Simulation summary

Within DFT-LDA, diamond cubic elemental silicon is found to have a theoretical energy band gap of 0.45 eV. In experiments on it, the band gap is 1.12 eV (adamantine, 300 K).

The (100) surface of Li3Cl2I (space group I4/mmm) (3.9 Å film) was studied in HSE06 hybrid DFT, where its theoretical energy band gap equals 4.41 eV.

A slab cut parallel to the (11-20) plane of potassium bismuth disulfide (KBiS2) (thickness ≈ 10 Å) was studied in DFT-LDA, where its theoretical energy band gap equals 1.13 eV.

Within HSE06@PBE, AgBiAsCl (space group R3m) is found to have a theoretical energy band gap of 1.00 eV.

A slab cut parallel to the (100) plane of PdPtS2 (~9 Å slab cut parallel to the {101} planes of the tetragonal parent structure) was studied in HSE06@PBE, where its theoretical energy band gap equals 0.98 eV.

Within DFT (PBE), FeMoSi2 (001) (space group P21) (9.4 Å slab) is found to have a theoretical energy band gap of 0.00 eV.

Ti3CN2 (010) (space group C2/c) (9.0 Å slab) was studied in DFT (PBEsol), where its theoretical energy band gap equals 0.00 eV.

Within AM05, HfMoN2 (11-20) (space group P-6m2) (3.6 Å slab) is found to have a theoretical energy band gap of 0.00 eV.